Calculated properties

Crystal  Case  Method  Remark  Fermi level above the amorphous In2O3 VBM at which charge states +4 and +1 have equal formation energy [eV]
V_O + N near the interface of a-HfO2 on a-In2O3  5.4 Å into the a-HfO2 from interface 1  HISS  one site in one model; the defect moves or rebonds away from this site; includes a wider rearrangement of the stack; an unsure charge correction; the same calculation in HSE06 missed its lab check  2.18